DFT results

When Na4LiH5 [Immm] is calculated with DFT (r2SCAN), the volume is 12.7 A^3/atom.

When Be2PCl [I-42d] is calculated with DFT (r2SCAN), the volume is 16.1 A^3/atom.

When CrTiSe₂ [P3̄m1] is calculated with DFT (r2SCAN), the compression modulus is 74 GPa.

When Ga₂TaTe₅ [P1̄] is calculated with r2SCAN+rVV10, the calculated band-gap energy is 0.00 eV.

When RbK₃Na₂Al₂H₁₂ [Pn3̄m] is calculated with DFT (r2SCAN), the reaction energy for H₂ evolution is 1.11 eV per molecule and the first-stage gravimetric H₂ release capacity is 3.20 %.

When MoBe₃ [R3̄m] is calculated with DFT (r2SCAN), the volume is 9.6 A^3/atom.

When MgCoS₂ [I4̄2d] is calculated with DFT (r2SCAN), the largest local moment is 2.30 Bohr magnetons, the saturation magnetic polarisation Js is 0.00 T and the energy of the lowest non-ferromagnetic order relative to the ferromagnetic state is -87 meV per magnetic atom.

We ran DFT (r2SCAN) on a (010) slab of Co₃MoN₄ [Pmn2₁] and found that its E_vac − E_VBM is 4.86 eV.